Formula	Space group	Method	Density of states within about 0.4 eV of the Fermi level [states/eV per atom]
Ca6Sn2NS	Fm-3m	r²SCAN	0.485